First-principles data

compound & symmetry & experiment & theory & result \\
\hline
CsPd$_{2}$Sb & P6$_{3}$/mmc & - & r²SCAN+rVV10 & density 6.71 g/cc; ΔE vs. competing phases 66 meV per atom; crystal binding energy relative to isolated atoms 3.54 eV/atom; total DOS at the Fermi energy 0.71 per eV per atom \\
CdAlBiTe & R3m & - & r²SCAN+rVV10 & density 5.98 g/cc; ΔE vs. competing phases 12 meV per atom; crystal binding energy relative to isolated atoms 2.78 eV/atom \\
double perovskite Sr$_{2}$YIrO$_{6}$ & P2$_{1}$/c & - & DFT-r2SCAN & density 6.68 g/cc; ΔE vs. competing phases -20 meV per atom; crystal binding energy relative to isolated atoms 5.79 eV/atom; total DOS at the Fermi energy 0.32 per eV per atom \\
Hf$_{5}$Ge$_{3}$ & P6$_{3}$/mcm & - & DFT-PBEsol & density 12.41 g/cc; ΔE vs. competing phases 2 meV per atom; total DOS at the Fermi energy 0.39 per eV per atom \\
CaLaPt$_{8}$B$_{2}$ & P6/mmm & - & DFT-r2SCAN & density 14.87 g/cc; ΔE vs. competing phases -25 meV per atom; crystal binding energy relative to isolated atoms 6.17 eV/atom; total DOS at the Fermi energy 0.30 per eV per atom \\
tetradymite-type Hf$_{2}$PTe$_{2}$ & - & - & r²SCAN+rVV10 & density 8.64 g/cc; ΔE vs. competing phases -7 meV per atom; crystal binding energy relative to isolated atoms 5.56 eV/atom; total DOS at the Fermi energy 0.29 per eV per atom \\
CaCu$_{2}$In & Fm$\bar{3}$m & - & DFT-r2SCAN & density 6.40 g/cc; ΔE vs. competing phases 164 meV per atom; crystal binding energy relative to isolated atoms 3.21 eV/atom; total DOS at the Fermi energy 0.43 per eV per atom \\
HfSb & Cmcm & - & vdW-DF3-opt2 & density 11.00 g/cc; ΔE vs. competing phases -86 meV per atom; total DOS at the Fermi energy 0.59 per eV per atom \\
MgHgSe2 & I-42d & - & r²SCAN+rVV10 & density 5.80 g/cc; ΔE vs. competing phases 36 meV per atom; crystal binding energy relative to isolated atoms 2.82 eV/atom \\
Cr$_{2}$UO$_{6}$ & P$\bar{3}$1m & Cr2UO6 (phase not stated): density 7.31 g/cm³ (calculated from X-ray cell, powder X-ray diffraction) & DFT-r2SCAN & density 7.29 g/cc; ΔE vs. competing phases -18 meV per atom; crystal binding energy relative to isolated atoms 6.09 eV/atom \\
MgBe$_{2}$ & P6/mmm & - & DFT-r2SCAN & density 1.86 g/cc; ΔE vs. competing phases 338 meV per atom; crystal binding energy relative to isolated atoms 2.77 eV/atom; total DOS at the Fermi energy 0.27 per eV per atom \\
Zn$_{2}$NiTa$_{2}$O$_{8}$ & C2/c & - & DFT-r2SCAN & density 7.86 g/cc; ΔE vs. competing phases 10 meV per atom; crystal binding energy relative to isolated atoms 5.92 eV/atom \\
half-Heusler ZrCoSb & - & - & DFT-r2SCAN & density 8.09 g/cc; ΔE vs. competing phases -222 meV per atom; crystal binding energy relative to isolated atoms 5.09 eV/atom \\
Y4Pd2InGe4 & C2/m & - & DFT-r2SCAN & density 7.06 g/cc; ΔE vs. competing phases -15 meV per atom; crystal binding energy relative to isolated atoms 4.83 eV/atom; total DOS at the Fermi energy 0.26 per eV per atom \\
Sc$_{4}$SiN$_{3}$ & P6$_{3}$/mmc & - & DFT-r2SCAN & density 3.93 g/cc; ΔE vs. competing phases 70 meV per atom; crystal binding energy relative to isolated atoms 6.18 eV/atom; total DOS at the Fermi energy 0.14 per eV per atom \\
Cd$_{3}$BeS$_{4}$ & I$\bar{4}$2m & - & DFT-r2SCAN & density 4.46 g/cc; ΔE vs. competing phases 31 meV per atom \\